First-principles data

Crystal; Space group; Method; Result
Au2PdAl; P4/mmm; r²SCAN; "interband ε2 (3 eV) 13; interband ε2 (5 eV) 6.4"
tetragonal intermetallic YPt8; I4/mmm, tetragonal; r²SCAN; "interband ε2 (0.5 eV) 114; interband ε2 (0.75 eV) 73; interband ε2 (1 eV) 45; interband ε2 (1.25 eV) 35; interband ε2 (1.5 eV) 28; interband ε2 (2 eV) 18"
SrMgAuGa2; Imm2; r²SCAN; "quadrupole coupling size (Mg) 1.90 MHz; highest NQR line (Mg) 0.559 MHz"
La3PdAu2Hg2In; Amm2; r²SCAN; resistivity times mean free path along worst axis 24.2 ×10⁻¹⁶ Ω m²
ZnPdGaO4; C2/m; r²SCAN; density 6.60 g/cm³
LaScTcO6; C2; r²SCAN; "nearest neighbours (Tc–O) 1.79 Å; nearest neighbours (Sc–O) 2.04 Å; nearest neighbours (La–O) 2.38 Å"
orthorhombic intermetallic Mg6Pd5Pt; Cmmm, orthorhombic; r²SCAN; "nearest neighbours (Mg–Pt) 2.71 Å; nearest neighbours (Mg–Pd) 2.72 Å"
tetragonal intermetallic Hf2CoZn; P4/mmm, tetragonal; r²SCAN; "plasma frequency 3.11 eV; rms Fermi velocity 2.80 ×10⁵ m/s; resistivity times mean free path 16.6 ×10⁻¹⁶ Ω m²; lowest plasma frequency 2.82 eV; highest plasma frequency 3.62 eV; resistivity times mean free path along best axis 12.6 ×10⁻¹⁶ Ω m²"